Simulation summary

- YGaTl [P-62m, hexagonal]: LDA cell volume per atom 22.2 Å³/atom
- CsCu3S2 [C2/m, monoclinic]: PBEsol+D3(BJ) formation energy -0.60 eV/atom